Simulation summary

Crystal & Space group & Case & Functional & Remark & Result \\
\hline
Ir_Ta in TaSi$_{2}$(10$\bar{1}$2) (Si-terminated, site depth 4.2 Å) & - & - & BEEF-vdW on rescaled rev-vdW-DF2 geometries & the same calculation in rev-vdW-DF2 missed its lab check on pure metals & Ir_Ta defect formation energy with chemical potentials from solid Ir and solid Ta 1.09 eV \\
wurtzite CdS (P63mc) with I on 6.25% of the S sites (1.2×10²¹ cm⁻³) & - & periodic array of neutral dopants, at the undoped r2SCAN+rVV10 lattice, no spin-orbit coupling & DFT-r2SCAN & not checked against measurements & electron–dopant scattering potential (rms matrix element × cell volume) for states 0.47 Å⁻¹ apart and 0.85 eV from the band edge 46 eV Å³ \\
trigonal Ni$_{2}$Al$_{3}$ & P$\bar{3}$m1, no. 164 & substitutional Cu impurity at the Ni site (Cu$_{\mathrm{Ni}}$), element-rich limits at μ$_{i}$ = μ$_{i}$(pure element) or where a vacancy formation energy reaches zero, other compounds neglected & RPBE on r2SCAN geometries & not checked against measurements & solution energy of Cu under Ni-rich conditions, relative to bulk Cu 0.81 eV; solution energy of Cu under Al-rich conditions, relative to bulk Cu -0.68 eV \\
additional Br atom in a-Ti$_{37}$Al$_{27}$C$_{36}$ & - & mean of the supercells, without zero-point correction & DFT-r2SCAN & not checked against measurements; a most stable site has a host atom moved to another place, and a lower one may have been missed; a site's energy may be too low, if the glass itself settled; the chain of hops may not join up in DFT; the glass itself settled at a site, which makes this unsure; for H in metallic glasses such barriers are mostly above the measured ones; a learned potential made the glass & E$_{a}$,diff 3.42 eV \\
α-cristobalite SiO2(101) with 4.9 single silanols per nm² & - & C atom (in CH5GaN; bonded to 3 H and Ga) of the adsorbed product of the step O-GaMe2* + NH3 → O-GaMe(NH2)* + CH4 (earlier: GaMe3 binds at O-H and loses Me as CH4), coverage 0.61 per nm² & r2SCAN ΔSCF on r2SCAN+rVV10 geometries & its lab check passed, but had no case like this; the product may have lower forms & C 1s core ionization energy (relative to the vacuum level of the surface with no adsorbate, calibrated using one experimental peak) 289.99 eV \\
amorphous In-Ga-Zn-O (In:Ga:Zn = 5:1:6) & - & O atom (bonded to 1 In and 3 Zn at 1.99 to 2.17 Å), defect-free, melt-quenched sample 6 & HSE06 on r2SCAN geometries & such values missed their lab check; a learned potential made the glass & ¹⁷O quadrupole coupling constant (C_Q) -5.37 MHz \\
θ-Al2O3 & C2/m & vacancy of O next to interstitial H, charge +1, at a 3-fold site of O, Cs symmetry, local vibrational mode: the only one, mainly a stretch of Al-H & HSE06 at r2SCAN's lattice & the H fills the vacancy & harmonic wavenumber ν̃ 1535 cm-1 \\
clean Ge(100)-p(2×2) surface with asymmetric dimers & - & Cl atom (bonded to Zr, and to Ge of the surface) of intact adsorbed ZrCl4, adsorption density 0.78 nm⁻² & PBEsol ΔSCF on r2SCAN+rVV10 geometries & not checked against measurements & Cl 2p3/2 binding energy minus that of Cl bonded to Zr in gaseous ZrCl$_{4}$ -2.06 eV \\
amorphous ternary oxide containing indium and zinc in a mole ratio of 1 to 2 & - & Zn atom (bonded to 4 O; 2.33 Å from the defect) at interstitial H (charge -1; as a hydroxyl; nearest metals Zn at 2.3 Å, In at 2.4 Å, Zn at 2.5 Å, Zn at 2.6 Å and In at 3.1 Å) & DFT-r2SCAN & not checked against measurements; a learned potential made the glass; it may ionize in a larger cell; metals trap two of the electrons, and in HSE06 such forms are almost never as stable as charge +1; includes a lasting rearrangement of the glass; without the cell's charged background, about 0.2 eV higher per unit of positive charge; with the core hole its sign may differ & initial-state Zn 1s binding energy relative to the average for zinc in the defect-free film -0.04 eV; change in the atom's initial-state Zn 1s binding energy on introducing the defect 0.14 eV \\
wurtzite ZnO with 25% Ca on the cation sublattice & - & (0001) film, in-plane biaxial strain +2%, a single quasi-random Zn$_{36}$Ca$_{12}$O$_{48}$ configuration & r2SCAN+rVV10 & not checked against measurements & electromechanical coupling coefficient k_t² 23.4 % \\
polar orthorhombic (Pca21) HfO$_{2}$ with Be on 3.12% of the cation sites and compensating vacancies on 1.56% of the O sites & - & (111) film with ε$_{xx}$ = ε$_{yy}$ = 0% in the film plane, one Hf$_{31}$BeO$_{63}$ SQS supercell, homogeneous reversal via space group Pbcm, O atoms traversing the cation planes & r2SCAN+rVV10 & - & V/N$_{cation}$ at the transition state 32.50 Å3; calculated VBM–CBM gap (at the transition state) 3.8 eV \\
clean AlAs(001) c(4×4)β & - & reaction AsH3(g) → AsH2* + H* (dissociative adsorption) at the two atoms of one dimer (bare As and bare As), centre dimer within its dimer block, A = 1.28 nm² & rev-vdW-DF2//r2SCAN+rVV10 & not checked against measurements; other bonds change too & energy of reaction from isolated reactants to product 0.91 eV \\
the reaction Ti(N(CH3)2)3Cp(g) + 2 SiH4(g) → TiSi2(s) + CpH(g) + 3 CH3NCH2(g) + 5 H2(g) & - & - & ωB97M-V with measured sublimation enthalpies and rev-vdW-DF2's formation energy of the solid & this method missed its lab check & ΔH$_{r}$ at 298 K 2.82 eV \\
amorphous ternary oxide containing gallium and zinc in a mole ratio of 1 to 1 & - & Ga atom (bonded to 4 O and 1 H; to 5 O without the defect; 2.02 Å from the defect) at an O vacancy holding one H (charge +1; as H on metal; the missing O was bonded to 1 Ga and 3 Zn; nearest metals Zn at 1.9 Å, Zn at 1.9 Å, Ga at 2.0 Å, Zn at 2.4 Å and Zn at 3.7 Å) & HSE06 on r2SCAN geometries & such values missed their lab check; a learned potential made the glass & ⁷¹Ga quadrupole coupling constant (C_Q) 29.5 MHz \\
TaN & Fm-3m & free-standing 0.38 nm thick (111) film, 3 atomic layers, both faces Ta-terminated & DFT-r2SCAN & this method missed its lab check on elements' work functions & electron work function 4.85 eV \\
m-HfO$_{2}$ & - & Ca-Li pair (Ca$_{\mathrm{Hf}}$–Li$_{\mathrm{i}}$), charge 0, spin 1/2, about C1 symmetry, nucleus: Hf with 7 O at 2.05 to 2.20 Å, 3.52 Å from the atom with the most spin & DD-PBE0 on HSE06 geometries & this charge is never the stable one & spin density integrated over the atom's Voronoi cell -0.004 electrons \\